Simulation summary

## Pd2Pb2SeS [No. 4], (4+4) SL
DFT (PBEsol) results
energy of formation: -0.37 eV/atom